Simulation summary

| Crystal | System | Functional | Remark | Result |
|---|---|---|---|---|
| outward diffusion of H at the Pd(111) surface | the most weakly bound atom of an adsorbed layer of 15.1 H atoms/nm² (9 per cell), with the others left on the surface, from its most stable site up to 2.15 Å deep to that on the surface | r2SCAN+rVV10 on rescaled rev-vdW-DF2 geometries | not checked against measurements | overall energy barrier without zero-point correction 0.10 eV |
| (110) ZnF2 with one additional ZnF2 unit | ligand transfer F* + Al(CH3)3 → CH3* + AlF(CH3)2, which hands CH3 to the added Zn atom (originally bonded to 5 F), lateral cell area of 1.65 nm² | ωB97M-V//r2SCAN+rVV10 | r2SCAN+rVV10 missed its lab check on barriers; a surface atom is also pulled from its site; no saddle was found; the barrier from the intact adsorbed state is unknown | overall barrier including desorption (largest rise from any state to a later one) 2.09 eV |
| O diffusing outward at the Cu(100) surface | adsorbate density 5.1 O nm⁻² (3/cell), subsurface-to-surface path of the weakest-bound atom between its lowest-energy sites, initial depth up to 2.15 Å, remaining adsorbates on the surface | rev-vdW-DF2 | not checked against measurements | overall energy barrier without zero-point correction 0.44 eV; ZPE correction to the activation energy -0.01 eV; ν_0(300 °C) 5.3e+12 s⁻¹ |
| hydroxylated wurtzite ZnO(0001), with 5.6 bridging OH per nm² | reaction OH* + phenol → OPh* + H2O (surface group's replacement), 1.08 nm² cell | rev-vdW-DF2//r2SCAN+rVV10 | not checked against measurements; no saddle was found; the barrier from the intact adsorbed state is unknown; the polar slab has an unscreened field; the product isn't quite the equation's | overall energy barrier including desorption (largest rise from any state to a later one) 1.27 eV |
| C out-diffusion at the stepped Rh(211) surface | 1.4 C atoms/nm², from the most stable subsurface site within 2.15 Å of the surface to the most stable surface site | RPBE on rescaled rev-vdW-DF2 geometries | the same calculation in rev-vdW-DF2 missed its lab check | overall energy barrier without zero-point correction 0.74 eV |
| O diffusion into the Ru(10-10) surface | 4.3 O/nm² (3/cell), weakest-bound adatom, surface → subsurface (≤ 2.15 Å deep), most stable site of each, rest on the surface | RPBE on rescaled rev-vdW-DF2 geometries | not checked against measurements; the saddle leads to a state with another adatom moved | overall energy barrier without zero-point correction 3.39 eV |
| out-diffusion of H at the tetragonal MoSi2(110) surface terminated by both Mo and Si | hydrogen at 1.9 atoms per nm², moving from its lowest energy minimum at depths of 2.15 to 4.3 Å to its lowest at depths up to 2.15 Å | rev-vdW-DF2 | not checked against measurements | overall energy barrier without zero-point correction 0.44 eV; ZPE correction to the activation energy 0 eV; ν_0(300 °C) 9.9e+12 s⁻¹ |
| β-Si3N4(0001) with F and NH coverages of 6.0 and 6.0 nm⁻² | etch step (*N)2(*NH)SiF + HF(g) + NH3(g) → (*N)(*NH)SiF2 + *NH + NH3(g) (HF breaking the Si-N back bond (to *N), with NH3 as the proton's relay), periodic slab with a lateral area of 1.50 nm² | rev-vdW-DF2//r2SCAN+rVV10 | r2SCAN+rVV10 missed its lab check on barriers; a better way to the gas may need less | overall energy barrier (largest increase from any state to a subsequent one, including desorption) 1.39 eV |
| outward diffusion of S at the Si-terminated IrSi(011) surface | axes b < a < c, 1.3 S atoms/nm², from its most stable site 2.15 to 4.3 Å deep to that up to 2.15 Å deep | rev-vdW-DF2 | not checked against measurements; a whole plane shifted sideways, so it may depend on the slab's size | overall energy barrier without zero-point correction 1.32 eV; ZPE correction to the activation energy -0.04 eV; ν_0(300 °C) 1.2e+13 s⁻¹ |
| fluorinated monoclinic ZrO2(-111) surface at a F coverage of 18.0 nm⁻² | ligand transfer F* + Sn(acac)2 → acac* + SnF(acac), which hands acac to a top Zr atom (originally bonded to 5 F and 3 O), lateral cell area of 1.33 nm² | RPBE//r2SCAN+rVV10 | r2SCAN+rVV10 missed its lab check on barriers; a lower path may exist; a more strongly bound state lies off this path; the saddle covers only part of the step; the starting site has a lower form; the surface is metastable, as it has a lower form | overall barrier including desorption (largest rise from any state to a later one) 1.09 eV |
| β-ZrF4(-111) surface | ligand transfer F* + AlCl(CH3)2 → CH3* + AlFCl(CH3), which hands CH3 to a top Zr atom (originally bonded to 6 F), lateral cell area of 1.80 nm² | r2SCAN+rVV10 | this method missed its lab check on barriers; a higher saddle may lie on the way; a lower path may exist; a more strongly bound state lies off this path; the barrier may be largely the molecule's release from another site | overall barrier including desorption (largest rise from any state to a later one) 1.81 eV |
| H in-diffusion at the ferromagnetic Ni(111) surface | adsorbed hydrogen at 10.5 atoms per nm² (5 per cell), only the most loosely bound atom below the surface, moving from its most favorable site at most 2.15 Å deep to the most favorable one between 2.15 and 4.3 Å deep | BEEF-vdW on rescaled rev-vdW-DF2 geometries | not checked against measurements | overall energy barrier without zero-point correction 0.47 eV |
| Ge(110), with one H on each top Ge atom | etch step (*Ge)GeH3 + H(g) → *Ge• + GeH4(g) (H• breaking the last Ge-Ge back bond; once the site has reacted with 2 H2), 1.36 nm² cell | RPBE//r2SCAN+rVV10 | r2SCAN+rVV10 missed its lab check on barriers; no saddle was found; semilocal DFT tends to lower or remove radicals' barriers | overall barrier including desorption (largest rise from any state to a later one) 0.00 eV |
| fluorinated (111)-oriented slab of bixbyite In2O3 with 3.4 × 10¹⁴ fluorine atoms per cm² | ligand transfer F* + Al(CH3)3 → CH3* + AlF(CH3)2, which hands CH3 to a top In atom (originally bonded to 3 O and 3 F; already with 2 CH3 in place of as many F; already 2.7 Å from its original site), lateral cell area of 1.78 nm² | r2SCAN+rVV10 | this method missed its lab check on barriers; a higher saddle may lie on the way; other bonds change too; the reagent may bind far more strongly at the surface's O | overall barrier including desorption (largest rise from any state to a later one) 2.81 eV |
| F diffusing outward at the Si-terminated (112) surface of WSi2 (tetragonal) | adsorbate density 4.8 F nm⁻² (4/cell), subsurface-to-surface path of the weakest-bound atom between its lowest-energy sites, initial depth up to 2.15 Å, remaining adsorbates on the surface | BEEF-vdW on rescaled rev-vdW-DF2 geometries | not checked against measurements; a host atom moved far off its site; the saddle leads to a state with another adatom moved | overall energy barrier without zero-point correction 0.92 eV |
| (10-14) facet of MgCl2 | ligand transfer Cl* + Zn(C2H5)2 → C2H5* + ZnCl(C2H5), which hands C2H5 to a top Mg atom (originally bonded to 5 Cl), lateral cell area of 1.56 nm² | r2SCAN+rVV10 | this method missed its lab check on barriers; a lower path may exist; the product has a lower form; the saddle may be that of another motion | overall barrier including desorption (largest rise from any state to a later one) 2.17 eV |
| outward S diffusion step at the RhAl(110) surface terminated by Al and Rh | 1.3 S atoms/nm², from the most stable site 2.15–4.3 Å below the surface to the most stable surface site | rev-vdW-DF2 | not checked against measurements; metastable, as a structure with a displaced host atom lies lower; the saddle leads to a state with a displaced host atom | overall energy barrier without zero-point correction 0.10 eV; ZPE correction to the activation energy -0.03 eV; ν_0(300 °C) 7.8e+12 s⁻¹ |
| Al2O3 (amorphous, clean surface) | etch step *OH + *OH → *O + H2O(g) (H2O forming from OH and a neighbouring OH; once the site has reacted with 2 HCl), pre-reaction O–H 0.97 Å, O–Al 1.85/1.88/2.40 Å at the reacting O, 0.97 Å bond cleaved, 1.11 nm² in-plane cell | r2SCAN+rVV10 | not checked against measurements; a higher saddle may lie on the way; includes a rearrangement after desorption; one patch of a glass that a learned potential made; the initial surface may have a lower form | overall energy barrier (largest increase from any state to a subsequent one, including desorption) 2.10 eV |
| (110) facet of CuCl | ligand transfer Cl* + Zn(CH3)2 → CH3* + ZnCl(CH3), which hands CH3 to a top Cu atom (originally bonded to 3 Cl), lateral cell area of 1.60 nm² | ωB97M-V//r2SCAN+rVV10 | r2SCAN+rVV10 missed its lab check on barriers; a lower path may exist; the product has a lower form; the whole slab distorted, so it may not be the real surface | overall barrier including desorption (largest rise from any state to a later one) 1.53 eV |
| GaAs(110) with Ga–OH and As–H termination, one ligand per top-layer atom | etch step *Ga + *AsH + HF(g) + NH3(g) → *Ga-F + *AsH-H + NH3(g) (HF splitting its H-F bond over Ga and AsH, with NH3 as the proton's relay), lateral cell area of 1.35 nm² | RPBE//r2SCAN+rVV10 | not checked against measurements; a better way to the gas may need less; other bonds change too; the surface is metastable, as it has a lower form | overall barrier including desorption (largest rise from any state to a later one) 1.76 eV |
| hydroxylated monoclinic HfO2(-111), with 2.3 terminal OH and 2.3 bridging OH per nm² | reaction O-H* + O-Zr(NMe2)3* → (O)2Zr(NMe2)2* + HNMe2 (later ligand exchange; following O-H* + Zr(NMe2)4 → O-Zr(NMe2)3* + HNMe2; the grafted Zr is bonded to two O of the surface), 1.31 nm² cell | ωB97M-V//r2SCAN+rVV10 | r2SCAN+rVV10 missed its lab check on barriers; other bonds change too; the path ends above the lowest product, and the step's own rise may be far lower | overall energy barrier including desorption (largest rise from any state to a later one) 2.17 eV |
| outward O diffusion at ScSi(010) (Sc-terminated) | cell axes with c < a < b, adsorbed O at 10.3 nm⁻² (6/cell), least-bound atom only, rest left on the surface, outward from its best site 2.15–4.3 Å into the slab to its best site in the top 2.15 Å | r2SCAN+rVV10 on rescaled rev-vdW-DF2 geometries | not checked against measurements; a whole plane shifted sideways, so it may depend on the slab's size; the saddle leads to a state with a displaced host atom | overall energy barrier without zero-point correction 0.92 eV |
| pristine rutile SnO2(110) | etch step *Sn + *OH + HCl(g) → *Sn-Cl + H2O(g) (HCl turning OH into H2O; once the site has reacted with 1 HCl), periodic slab with a lateral area of 1.29 nm² | r2SCAN+rVV10 | not checked against measurements; a better way to the gas may need less; no saddle was found; sensitive to the slab's thickness | overall energy barrier (largest increase from any state to a subsequent one, including desorption) 2.27 eV |
| inward diffusion of N at the Al-terminated RuAl(100) surface | the most weakly bound atom of an adsorbed layer of 5.6 N atoms/nm² (4 per cell), with the others left on the surface, from its most stable site on the surface to that up to 2.15 Å deep | RPBE on rescaled rev-vdW-DF2 geometries | not checked against measurements; the saddle leads to a state with another adatom moved | overall energy barrier without zero-point correction 1.63 eV |
| amorphous form of AlOF | ligand transfer F* + Zn(CH3)2 → CH3* + ZnF(CH3), which hands CH3 to a top Al atom (originally bonded to 4 F and 2 O), lateral cell area of 1.39 nm² | r2SCAN+rVV10 | this method missed its lab check on barriers; a higher saddle may lie on the way; a lower path may exist; a more strongly bound state lies off this path; one site of one small amorphous model; the barrier may be largely the molecule's release from another site; the starting site has a lower form | overall barrier including desorption (largest rise from any state to a later one) 1.96 eV |
| B diffusing outward at the Nb(110) surface | boron at 1.6 atoms per nm², moving from its lowest energy minimum at depths of 2.15 to 4.3 Å to its lowest at depths up to 2.15 Å | rev-vdW-DF2 | not checked against measurements | overall energy barrier without zero-point correction 1.16 eV; ZPE correction to the activation energy -0.03 eV; ν_0(300 °C) 8.4e+12 s⁻¹ |
| H diffusing outward at the Mo(111) surface | adsorbate density 9.7 H nm⁻² (5/cell), subsurface-to-surface path of the weakest-bound atom between its lowest-energy sites, initial depth up to 2.15 Å, remaining adsorbates on the surface | RPBE on rescaled rev-vdW-DF2 geometries | not checked against measurements | overall energy barrier without zero-point correction 0.26 eV |
| H diffusion into the Pt(111) surface | adsorbed hydrogen at 10.6 atoms per nm² (5 per cell), only the most loosely bound atom below the surface, moving from its most favorable site at most 2.15 Å deep to the most favorable one between 2.15 and 4.3 Å deep | BEEF-vdW on rescaled rev-vdW-DF2 geometries | not checked against measurements | overall energy barrier without zero-point correction 0.19 eV |
| outward diffusion of B at the W(110) surface | 1.8 B atoms/nm², from its most stable site up to 2.15 Å deep to that on the surface | BEEF-vdW on rescaled rev-vdW-DF2 geometries | not checked against measurements; a lower route may have been missed | overall energy barrier without zero-point correction 1.45 eV |
| OH-covered a-InGaZnO4 with 6.9 OH sites per nm² | reaction O-H* + In(NMe2)3 → O-In(NMe2)2* + HNMe2 (first ligand exchange), periodic cell with a 1.16 nm² cross section | r2SCAN+rVV10 | this method missed its lab check on barriers; a barrierless path may exist; a higher saddle may lie on the way; a lower path may exist; one patch of a glass that a learned potential made; the path ends above the lowest product, and the step's own rise may be far lower | overall energy barrier including desorption (largest rise from any state to a subsequent one) 1.40 eV |
| outward N diffusion at PtSi(011) (Si-terminated) | b < a < c setting, 1.3 N/nm², from the most stable site 2.37–4.73 Å deep to the most stable site within 2.37 Å of the surface | r2SCAN+rVV10 on rescaled rev-vdW-DF2 geometries | not checked against measurements | overall energy barrier without zero-point correction 1.01 eV |
| (01-12) facet of InF3 | ligand transfer F* + SiCl(CH3)3 → Cl* + SiF(CH3)3, which hands Cl to a top In atom (originally bonded to 6 F), lateral cell area of 1.17 nm² | rev-vdW-DF2//r2SCAN+rVV10 | r2SCAN+rVV10 missed its lab check on barriers; a more strongly bound state lies off this path | overall barrier including desorption (largest rise from any state to a later one) 0.45 eV |